hybrid DFT (HSE06) gives substitutional Pt on the Si sublattice with added H, close to the interface of SiO2 on Si(001) (model 3) (d_int = 3.4 Å (in Si, from interface #1)) (remark: one site in one model; the passivant doesn't stay bonded at the defect; this method missed its lab check) an isotropic part of the 195Pt hyperfine tensor at the atom with the largest spin, charge state 0 of -225.3 MHz.

hybrid DFT (HSE06) predicts that the Y–Y complex (Y_{Al}–Y_{Al}) in aluminium nitride (AlN) (charge -1, spin 1/2, about Cs symmetry, nucleus: N with 3 Al at 1.82 to 1.86 Å and 1 Y at 2.17 Å, 2.17 Å from the atom with the most spin, mean of 2 alike) has an integrated p spin density inside the atomic PAW sphere of 0.009 electrons.

r²SCAN on HSE06 geometries predicts that substitutional Zn on the Si site in zincblende Si0.5Ge0.5 (F-43m, cubic) (an ordered alloy, charge 0, spin 1, about C3v symmetry, nucleus: Zn with 4 Ge at 2.37 to 2.46 Å, part of the defect, 2.46 Å from the atom with the most spin) (remark: probably depends on the cell's size; rough, as it's sensitive to the k-mesh; the isotropic part lacks core polarization) has an isotropic hyperfine coupling constant of ⁶⁷Zn of -8.24 MHz and a b(⁶⁷Zn) (hyperfine convention A∥ = a + 2b) of -2.87 MHz.

HSE06 on r²SCAN+rVV10 geometries gives antipolar orthorhombic (Pbca) HfO2 with Sn on 6.25% of the cation sites (clamped to the polar phase's (001) plane at -2% biaxial strain, in its own lowest orientation, one quasi-random Hf30Sn2O64 cell) (remark: not checked against measurements) a total energy difference with respect to the Pca2_1 ferroelectric film of -50.9 meV per formula unit.